Calculated properties

Task: estimate the DFT-PBEsol result for a sheet of In5GaTe5Se.
Answer: mean nearest-neighbor separation 2.716 Å, z_max − z_min of the atomic positions 5.662 Å, lattice parameter a 4.181 Å, unit cell dimension b 21.71 Å, average bond length from Se to its 3 closest atoms 2.598 Å and average bond length from Te to its 3 closest atoms 2.809 Å

Q: What does DFT-PBE give for the (11-20) surface plane of rhombohedral TaSiC2 (space group R3m, no. 160) (8.0 Å film)?
A: The mean nearest-neighbor separation is 1.913 Å, the geometric slab thickness excluding atomic radii is 6.565 Å and the minimum nearest-neighbour distance is 1.814 Å.

Task: estimate the PBE+D3(BJ) result for a sheet of BiSbTe3 (space group P2/m) (1 layer).
Answer: mean nearest-neighbor separation 3.037 Å, z_max − z_min of the atomic positions 7.537 Å, lattice parameter a 4.286 Å and unit cell dimension b 7.449 Å

Task: estimate the DFT-PBE result for the (10-10) surface of wurtzite MgTe (space group P63mc) (12.0 Å film).
Answer: mean nearest-neighbor separation 2.762 Å, geometric slab thickness excluding atomic radii 9.811 Å and minimum nearest-neighbour distance 2.685 Å

Q: What does DFT-PBEsol give for the (110) surface of VNiSi (space group F-43m) (9.6 Å film)?
A: The mean nearest-neighbor separation is 2.304 Å, the geometric slab thickness excluding atomic radii is 7.822 Å and the minimum nearest-neighbour distance is 2.257 Å.

Q: What does DFT-PBEsol give for the (11-20) surface of GaAl2As3 (space group P3m1) (6.0 Å film)?
A: The mean nearest-neighbor separation is 2.451 Å, the geometric slab thickness excluding atomic radii is 4.511 Å and the minimum nearest-neighbour distance is 2.434 Å.

Q: What does DFT-PBEsol give for the (11-20) surface plane of rhombohedral germanium selenide (space group R3m, no. 160) (9.8 Å film)?
A: The mean nearest-neighbor separation is 2.520 Å, the geometric slab thickness excluding atomic radii is 7.663 Å and the minimum nearest-neighbour distance is 2.428 Å.

Task: estimate the DFT-r2SCAN result for the (100) surface plane of monoclinic NiPdSi2 (space group P2_1, no. 4) (13.5 Å film).
Answer: mean nearest-neighbor separation 2.352 Å, geometric slab thickness excluding atomic radii 12.46 Å and minimum nearest-neighbour distance 2.304 Å